| compound | symmetry | case | functional | remark | result |
|---|---|---|---|---|---|
| an O vacancy with 2 La in place of 2 Hf beside it near the interface of amorphous HfO2 on amorphous SiO2 | - | 1.2 Å into the amorphous HfO2 from interface 1 | hybrid DFT (HSE06) | one site in one model; the glass itself may hold the carrier; this method missed its lab check | thermodynamic charge-state transition energy (-1/-2) measured from the valence band top of amorphous HfO2 5.51 eV |
| bare Ge(100), with buckled dimers (p(2×2)) | - | F atom (bonded to C; one of 6 alike) of intact adsorbed hexafluoroacetylacetone (enol), coverage 0.78 per nm² | PBEsol ΔSCF on r²SCAN+rVV10 geometries | not checked against measurements | F 1s binding energy shift with respect to F bonded to C in Hhfac vapor, average of 6 like atoms -2.26 eV |
| a-In-Ga-O (cation ratio In:Ga = 1:5) | - | In atom (bonded to 6 O; 3.47 Å from the defect) at interstitial H (charge -1; as a hydroxyl; nearest metals Ga at 2.6 Å, Ga at 2.7 Å, Ga at 2.8 Å, Ga at 2.9 Å and Ga at 3.0 Å) | HSE06 on r²SCAN geometries | such values missed their lab check, which had only other elements; a learned potential made the glass; metals trap two of the electrons, and in HSE06 such forms are almost never as stable as charge +1; includes a lasting rearrangement of the glass | ¹¹⁵In C_Q -186 MHz |
| Mo2N(001) (β phase, bare surface) | - | etch step *NH + HCl(g) → Cl (on 2 Mo) + *NH-H (HCl splitting its H-Cl bond; once the site has reacted with 1 HCl), 1.44 nm² surface cell | rev-vdW-DF2//r²SCAN+rVV10 | not checked against measurements; a barrierless path may exist; a higher saddle may lie on the way; a lower path may exist; its electronic state is in doubt; r2SCAN+rVV10's magnetism here may be an artefact; the saddle covers only a later part of the step; the saddle covers only part of the step; the surface is metastable, as it has a lower form | activation barrier in the reverse direction 0.29 eV |
| clean Rh(111) | - | C atom (in C5H5; bonded to H and 2 C, and to Rh of the surface; one of 5 alike) of reacted RuCp2 (split into C5H5Ru (on Rh) and C5H5 (on Rh)), surface coverage 1.01 nm⁻² | PBEsol ΔSCF on r²SCAN+rVV10 geometries | not checked against measurements; other products may be lower | work-function-corrected C 1s BE shift (adsorbate-free surface Φ added) relative to C bonded to H, 2 C and Ru in gas-phase Ru(C5H5)2 -0.65 eV |
| TiSi2 | Cmcm | dissolved Au, rich limits set by the pure elements or spontaneous vacancies, ignoring other compounds | DFT (r2SCAN) | this method missed its lab check | activation energy for Si-vacancy-mediated diffusion at equilibrium under Ti-rich conditions, referenced to the most stable site 1.26 eV; activation energy for Si-vacancy-mediated diffusion at equilibrium under Si-rich conditions, referenced to the most stable site 1.97 eV |
| balanced reaction MoF6(g) + 21/2 SiH2Cl2(g) → MoSi2(s) + 3/2 SiF4(g) + 7 SiHCl3(g) + 7 H2(g) | - | - | rev-vdW-DF2 | this method missed its lab check, putting depositions too far uphill | ΔE_elec of reaction -8.34 eV; Gibbs free energy of reaction at 200 °C and 1 bar partial pressure of each gas -10.02 eV; Gibbs free energy of reaction at 300 °C and 1 bar partial pressure of each gas -10.32 eV; Gibbs free energy of reaction at 400 °C and 1 bar partial pressure of each gas -10.64 eV |
| 3C-gallium phosphide | - | N–vacancy defect pair (N_P–V_P), charge +3, atom: Ga with 1 N at 1.95 Å and 2 P at 2.34 Å, 2.0 Å from the defect | PBEsol ΔSCF on r²SCAN geometries | such values missed their lab check, which had only other elements; one k-point can split like atoms by about 0.3 eV; less sure, as charge may have moved towards the hole | Ga 2p BE shift vs. pristine crystal 1.56 eV |
| 2×1-reconstructed 3C-SiC(001) surface, otherwise fully H-terminated | - | reaction SiF4(g) → SiF3* + F* (dissociative adsorption) at the two atoms of one dimer (bare Si and bare Si), 1.52 nm² surface cell | HSE06-D3(BJ)//r²SCAN+rVV10 | r2SCAN+rVV10 missed its lab check on barriers | E_a from the adsorbed state 0.10 eV; ΔE_TS with reactants at infinite separation as reference -0.28 eV; ΔE‡_rev 2.74 eV; overall reaction barrier, maximum energy rise from any state to a subsequent state 0.10 eV |
| reaction AlH3(N(CH3)3)* → AlH2(N(CH3)3)* + H* on Al-terminated Al3Ti(110) precovered with 17.9 Ti per nm² | - | surface cell area 1.4 nm² | harmonic transition-state theory on RPBE//rev-vdW-DF2 | the surface itself rearranges; the program warned about an electronic state; may be too fast, as any rise to the separated fragments isn't counted | log₁₀ of the surface reaction probability per collision from the gas phase at 300 °C 0.0 |
| (100)-oriented LiF surface | - | ligand transfer F* + SiCl2(CH3)2 → Cl* + SiFCl(CH3)2, which hands Cl to a top Li atom (originally bonded to 5 F), 1.18 nm² surface cell | RPBE//r²SCAN+rVV10 | not checked against measurements | reactant adsorption energy before reaction (negative means binding) 0.24 eV; ΔE from separated reactants to adsorbed products, prior to desorption 1.04 eV; reaction energy from the separated reactants to the separated products, in the surface's lowest form found 0.04 eV |
| thermal ALD of Mo on Mo(321) from Mo(PhEt)2, then O2 | - | doses: 10 Pa for 2 s then 100 Pa for 10 s, with 5 s purges, PhEt: ethylbenzene | a mean-field microkinetic model on optB88-vdW//rev-vdW-DF2 (worse than guessing on published processes) | this model missed its lab check; the growth of metal is probably false, as such processes give oxides; every site acts as a step edge in the model; the precursor already loosens a ligand as it lands; the model has no sink for the precursor's carbon, so any that stays limits growth; saturation is unsure, as dense layers rebuild the surface; no growth of Mo, with solid MoO2 favoured; that may be false, as this functional puts deposition too far uphill; the lack of growth may be false, as a ligand can't leave in the model | net Mo growth per cycle at 100 °C 0.00 atoms/nm²; net Mo growth per cycle at 200 °C 0.00 atoms/nm²; net Mo growth per cycle at 300 °C 0.00 atoms/nm² |